First-principles data

amorphous multicomponent oxide with In, Ga and Zn cations in a mole ratio of 1:2:1, Ga atom (bonded to 4 O; 3.58 Å from the defect) at an O vacancy (charge +2; the missing O was bonded to 1 In, 2 Ga and 1 Zn; nearest metals Ga at 2.4 Å, Zn at 2.5 Å, In at 2.5 Å, Ga at 2.8 Å and Ga at 3.6 Å) by HSE06 on r2SCAN geometries (remark: such values missed their lab check; a learned potential made the glass; the sign means little, as η is near 1) -> nuclear quadrupole coupling constant C_Q of ⁷¹Ga 19.7 MHz
amorphous InGaO_x (In/Ga = 3/1), Ga atom (bonded to 4 O at 1.80 to 1.91 Å), no defects, quench #2 by r2SCAN with semicore states (remark: such values missed their lab check; a learned potential made the glass) -> nuclear quadrupole coupling constant C_Q of ⁷¹Ga 14.7 MHz
amorphous multicomponent oxide with In, Ga and Zn cations in a mole ratio of 2:2:1, Ga atom (bonded to 4 O; 3.56 Å from the defect) at interstitial H (charge -1; as H on metal; nearest metals In at 1.8 Å, In at 2.0 Å, Ga at 2.8 Å, In at 3.1 Å and Zn at 3.2 Å) by LAK on r2SCAN geometries (remark: such values missed their lab check; a learned potential made the glass; usually not the lowest form at this charge) -> nuclear quadrupole coupling constant C_Q of ⁷¹Ga 28.6 MHz
amorphous InGaZnO4 (cooled at 270 K/ps), Ga atom (bonded to 4 O; 3.63 Å from the defect) at interstitial H (charge +1; as a hydroxyl; nearest metals Zn at 2.4 Å, Zn at 2.5 Å, Ga at 2.6 Å, In at 2.8 Å and Zn at 2.8 Å) by HSE06 on r2SCAN geometries (remark: such values missed their lab check; a learned potential made the glass; includes a lasting rearrangement of the glass; the sign means little, as η is near 1) -> nuclear quadrupole coupling constant C_Q of ⁷¹Ga -20.4 MHz
amorphous Ga2O3, Ga atom (bonded to 6 O; to 5 O without the defect; 3.87 Å from the defect) at an O vacancy holding two H (charge +2; as one H on metal and a hydroxyl; the missing O was bonded to 3 Ga; nearest metals Ga at 1.8 Å, Ga at 1.9 Å, Ga at 2.2 Å, Ga at 2.8 Å and Ga at 2.9 Å) by HSE06 on r2SCAN geometries (remark: such values missed their lab check; a learned potential made the glass) -> nuclear quadrupole coupling constant C_Q of ⁷¹Ga 23.9 MHz
amorphous multicomponent oxide with In, Ga and Zn cations in a mole ratio of 1:1:4, Ga atom (with a share of the trapped electrons; neighbours O at 1.89, 1.97 and 2.01 Å; nearest metal Zn at 2.45 Å; 1.55 Å from the defect) at an O vacancy (charge 0; the missing O was bonded to 1 Ga and 3 Zn; nearest metals Zn at 1.5 Å, Ga at 1.6 Å, Zn at 2.2 Å, Zn at 2.6 Å and Zn at 2.8 Å) by LAK on r2SCAN geometries (remark: such values missed their lab check; a learned potential made the glass; includes a lasting rearrangement of the glass) -> nuclear quadrupole coupling constant C_Q of ⁷¹Ga -34.8 MHz, EFG asymmetry parameter η 0.48
amorphous InGaO_x (In/Ga = 1/5), Ga atom (bonded to 5 O; 4.00 Å from the defect) at an O vacancy holding one H (charge -1; as H on metal; the missing O was bonded to 3 Ga; nearest metals Ga at 1.6 Å, In at 1.8 Å, Ga at 2.1 Å, Ga at 3.1 Å and Ga at 3.4 Å) by DFT-r2SCAN (remark: such values missed their lab check; a learned potential made the glass; metals trap two of the electrons, and in HSE06 such forms are almost never as stable as charge +1; the sign means little, as η is near 1) -> nuclear quadrupole coupling constant C_Q of ⁷¹Ga -12.3 MHz, EFG asymmetry parameter η 0.94
amorphous multicomponent oxide with In, Ga and Zn cations in a mole ratio of 3:1:2, Ga atom (bonded to 4 O at 1.80 to 1.88 Å), no defects, quench #5 by r2SCAN with semicore states (remark: such values missed their lab check; a learned potential made the glass) -> nuclear quadrupole coupling constant C_Q of ⁷¹Ga 16.4 MHz
amorphous multicomponent oxide with In, Ga and Zn cations in a mole ratio of 4:2:3, Ga atom (bonded to 4 O; 3.71 Å from the defect) at interstitial H (charge -1; as H on metal; nearest metals In at 1.9 Å, In at 1.9 Å, Zn at 3.5 Å, Zn at 3.5 Å and In at 3.6 Å) by DFT-r2SCAN (remark: such values missed their lab check; a learned potential made the glass; usually not the lowest form at this charge; includes a lasting rearrangement of the glass) -> nuclear quadrupole coupling constant C_Q of ⁷¹Ga 14.5 MHz, EFG asymmetry parameter η 0.17
amorphous multicomponent oxide with In, Ga and Zn cations in a mole ratio of 2:3:1, Ga atom (bonded to 5 O at 1.85 to 1.97 Å), no defects, quench #2 by DFT-r2SCAN (remark: such values missed their lab check; a learned potential made the glass; the sign means little, as η is near 1) -> nuclear quadrupole coupling constant C_Q of ⁷¹Ga 8.7 MHz, EFG asymmetry parameter η 0.94
amorphous multicomponent oxide with In, Ga and Zn cations in a mole ratio of 1:4:1, Ga atom (bonded to 4 O; 3.53 Å from the defect) at an O vacancy holding one H (charge -1; as H on metal; the missing O was bonded to 3 Ga; nearest metals Ga at 1.8 Å, Ga at 2.2 Å, Ga at 2.4 Å, Ga at 2.8 Å and Zn at 3.2 Å) by HSE06 on r2SCAN geometries (remark: such values missed their lab check; a learned potential made the glass; it may ionize in a larger cell; metals trap two of the electrons, and in HSE06 such forms are almost never as stable as charge +1) -> nuclear quadrupole coupling constant C_Q of ⁷¹Ga 21.1 MHz
amorphous multicomponent oxide with In, Ga and Zn cations in a mole ratio of 1:3:2, Ga atom (neighbours O at 1.83, 1.89 and 1.93 Å; H at 1.55 Å; nearest metal Ga at 3.11 Å; 1.55 Å from the defect) at an O vacancy holding one H (charge -1; as H on metal; the missing O was bonded to 3 Ga; nearest metals Ga at 1.4 Å, In at 2.1 Å, Zn at 2.4 Å, Ga at 3.3 Å and Ga at 3.4 Å) by HSE06 on r2SCAN geometries (remark: such values missed their lab check; a learned potential made the glass; metals trap two of the electrons, and in HSE06 such forms are almost never as stable as charge +1) -> nuclear quadrupole coupling constant C_Q of ⁷¹Ga -28.3 MHz, EFG asymmetry parameter η 0.39
amorphous In-Ga-Zn oxide (In:Ga:Zn = 1:1:2), Ga atom (bonded to 4 O at 1.85 to 1.87 Å), defect-free, quenched sample 3 by HSE06 on r2SCAN geometries (remark: such values missed their lab check; a learned potential made the glass) -> nuclear quadrupole coupling constant C_Q of ⁷¹Ga -7.2 MHz
amorphous In-Ga oxide (In:Ga = 1:2), Ga atom (bonded to 4 O; to 5 O without the defect; 2.25 Å from the defect) at an O vacancy holding one H (charge -1; as H on metal; the missing O was bonded to 4 Ga; nearest metals Ga at 1.7 Å, Ga at 2.0 Å, Ga at 2.2 Å, Ga at 2.2 Å and Ga at 3.3 Å) by LAK on r2SCAN geometries (remark: such values missed their lab check; a learned potential made the glass; it may ionize in a larger cell; metals trap two of the electrons, and in HSE06 such forms are almost never as stable as charge +1) -> nuclear quadrupole coupling constant C_Q of ⁷¹Ga 19.6 MHz
amorphous multicomponent oxide with In, Ga and Zn cations in a mole ratio of 2:1:1, Ga atom (bonded to 4 O; 3.74 Å from the defect) at an O vacancy (charge 0; the missing O was bonded to 2 In and 2 Zn; nearest metals Zn at 1.6 Å, Zn at 1.9 Å, In at 2.1 Å, In at 2.5 Å and Ga at 3.4 Å) by DFT-r2SCAN (remark: such values missed their lab check; a learned potential made the glass) -> nuclear quadrupole coupling constant C_Q of ⁷¹Ga 18.4 MHz, EFG asymmetry parameter η 0.15
amorphous In-Ga-Zn oxide (In:Ga:Zn = 2:1:3), Ga atom (neighbours O at 1.82, 1.85 and 1.87 Å; H at 1.59 Å; nearest metal Zn at 3.03 Å; 1.59 Å from the defect) at an O vacancy holding one H (charge -1; as H on metal; the missing O was bonded to 1 In, 1 Ga and 2 Zn; nearest metals In at 1.9 Å, Ga at 1.9 Å, Zn at 2.4 Å, Zn at 2.4 Å and Zn at 3.4 Å) by HSE06 on r2SCAN geometries (remark: such values missed their lab check; a learned potential made the glass; it may ionize in a larger cell; metals trap two of the electrons, and in HSE06 such forms are almost never as stable as charge +1) -> nuclear quadrupole coupling constant C_Q of ⁷¹Ga 13.9 MHz, EFG asymmetry parameter η 0.65
amorphous multicomponent oxide with In, Ga and Zn cations in a mole ratio of 5:1:6, Ga atom (neighbours O at 1.86, 1.86 and 1.87 Å; H at 1.59 Å; nearest metal In at 3.06 Å; 1.59 Å from the defect) at an O vacancy holding one H (charge -1; as H on metal; the missing O was bonded to 1 In, 1 Ga and 1 Zn; nearest metals Ga at 1.6 Å, In at 2.2 Å, Zn at 2.9 Å, In at 3.3 Å and In at 3.5 Å) by LAK on r2SCAN geometries (remark: such values missed their lab check; a learned potential made the glass; it may ionize in a larger cell; metals trap two of the electrons, and in HSE06 such forms are almost never as stable as charge +1) -> nuclear quadrupole coupling constant C_Q of ⁷¹Ga -15.3 MHz, EFG asymmetry parameter η 0.60
amorphous GaZnO_x (Ga/Zn = 1/2), Ga atom (bonded to 4 O; 3.92 Å from the defect) at an O vacancy holding one H (charge -1; as H on metal; the missing O was bonded to 4 Zn; nearest metals Zn at 1.6 Å, Zn at 1.8 Å, Zn at 1.9 Å, Zn at 2.1 Å and Zn at 2.9 Å) by LAK on r2SCAN geometries (remark: such values missed their lab check; a learned potential made the glass; it may ionize in a larger cell; metals trap two of the electrons, and in HSE06 such forms are almost never as stable as charge +1) -> nuclear quadrupole coupling constant C_Q of ⁷¹Ga 17.2 MHz
amorphous GaZnO_x (Ga/Zn = 2/1), Ga atom (bonded to 4 O; 3.73 Å from the defect) at an O vacancy holding two H (charge 0; as two H on metals; the missing O was bonded to 3 Ga; nearest metals Ga at 1.6 Å, Ga at 2.2 Å, Ga at 3.1 Å, Zn at 3.2 Å and Ga at 3.3 Å) by HSE06 on r2SCAN geometries (remark: such values missed their lab check; a learned potential made the glass) -> nuclear quadrupole coupling constant C_Q of ⁷¹Ga 23.8 MHz
amorphous InGaO_x (In/Ga = 1/1), Ga atom (bonded to 4 O; 1.87 Å from the defect) at an O vacancy (charge +2; the missing O was bonded to 1 In and 2 Ga; nearest metals Ga at 1.9 Å, In at 2.5 Å, Ga at 2.7 Å, In at 3.4 Å and Ga at 3.5 Å) by DFT-r2SCAN (remark: such values missed their lab check; a learned potential made the glass; includes a lasting rearrangement of the glass) -> nuclear quadrupole coupling constant C_Q of ⁷¹Ga 16.0 MHz, EFG asymmetry parameter η 0.86